Within DFT-PBEsol, Cu3TeO3F3 [R3] is found to have a total magnetic moment per atom of 0.20 Bohr magnetons per atom.

Within N12, VMnIrNi [Pmmm, orthorhombic] (lattice fixed to that of VMnIrRh) (remark: doubtful) is found to have a total magnetic moment per atom of 0.47 Bohr magnetons per atom.

Within DFT-HSE06, K$_3$OsS$_4$ [I4/mmm, tetragonal] is found to have a total magnetic moment per atom of 0.13 Bohr magnetons per atom.

Co$_4$Si [I4/m, tetragonal] (AFM stacking of FM (001) layers) was studied in MVS, where its total magnetic moment per atom equals 0.00 Bohr magnetons per atom.

Within DFT-HSE06, DyPdCu$_3$Au [R3m, rhombohedral] is found to have a total magnetic moment per atom of 0.91 Bohr magnetons per atom.

Re$_7$Fe [Fm$\bar{3}$m, cubic] (lattice fixed to that of Mn$_7$Fe) was studied in WC, where its total magnetic moment per atom equals 0.00 Bohr magnetons per atom.

Within HISS, Ni$_5$B$_2$ [Cmmm, orthorhombic] (FM spin arrangement) (remark: doubtful: the cell isn't fully relaxed) is found to have a total magnetic moment per atom of 0.40 Bohr magnetons per atom.

Sr$_8$Ir$_4$Fe$_3$Co [R3m, rhombohedral] (lattice fixed to that of Sr$_8$Ir$_4$CoPt$_3$) was studied in DFT-PBEsol, where its total magnetic moment per atom equals 0.63 Bohr magnetons per atom.

Within SOGGA, KCrF6 [R-3] (spins up-up-down) is found to have a total magnetic moment per atom of 0.04 Bohr magnetons per atom.

Within DFT-PBEsol, Rh$_3$Ni$_5$ [I$\bar{4}$m2, tetragonal] is found to have a total magnetic moment per atom of 0.47 Bohr magnetons per atom.

TiCr$_2$Ag$_9$ [P4/mmm, tetragonal] (lattice fixed to that of TiCr$_2$Pt$_9$) was studied in optPBE-vdW, where its total magnetic moment per atom equals 0.90 Bohr magnetons per atom.

Rh$_5$Co [P$\bar{3}$m1, trigonal] (biaxially strained by -0.5% in the (0001) plane) was studied in rVV10, where its total magnetic moment per atom equals 0.34 Bohr magnetons per atom.

Within OFR2, SnV2S6 [C2/m] (spins ferromagnetic) is found to have a total magnetic moment per atom of 0.22 Bohr magnetons per atom.

Experimentally, Co0.25Ni0.75 (alloy, Fm-3m) has a saturation moment per atom of 0.89 μB. Within DFT-r2SCAN, CoNi3 [P4/nmm] is found to have a total magnetic moment per atom of 1.00 Bohr magnetons per atom.

gadolinium titanate [C2/m, monoclinic] was studied in DFT-HSE06, where its total magnetic moment per atom equals 1.27 Bohr magnetons per atom.

Within DFT-PBEsol, Cs2PuO2F4 [C2/m] is found to have a total magnetic moment per atom of 0.22 Bohr magnetons per atom.

Co$_2$Pt$_7$ [P$\bar{3}$1m, trigonal] was studied in DFT-r2SCAN, where its total magnetic moment per atom equals 0.78 Bohr magnetons per atom.

Fe4NiGa2 [R-3m] (+0.75% biaxial strain in the (0001) plane) was studied in DFT-PBEsol, where its total magnetic moment per atom equals 1.19 Bohr magnetons per atom.

NdCN$_2$F [Cmcm, orthorhombic] was studied in MS1, where its total magnetic moment per atom equals 0.60 Bohr magnetons per atom.

La$_3$Fe$_2$Co$_6$Ni [R$\bar{3}$m, rhombohedral] was studied in DFT-r2SCAN, where its total magnetic moment per atom equals 0.98 Bohr magnetons per atom.

Within TASK, LuVNO [P4/mmm] (+4.5% biaxial strain in the (001) plane) is found to have a total magnetic moment per atom of 0.00 Bohr magnetons per atom.

ZrNb$_2$CrC$_4$ [R3m, rhombohedral] was studied in DFT-PBEsol, where its total magnetic moment per atom equals 0.20 Bohr magnetons per atom.

HfFe$_4$Pt [F$\bar{4}$3m, cubic] (parallel spin configuration) was studied in BEEF-vdW, where its total magnetic moment per atom equals 1.45 Bohr magnetons per atom.

Within DFT-HSE06, H$_4$MnAs$_3$NS$_6$ [R3, rhombohedral] is found to have a total magnetic moment per atom of 0.33 Bohr magnetons per atom.